Computed values

According to DFT-PBE, HfO8SiTiZr [Imm2] (remark: doubtful: it includes the strain energy of another functional's geometry) has an excess enthalpy over a mechanical mixture of Imm2 HfZrTi2O8 and Imm2 HfZrSi2O8 of -0.654 meV/atom.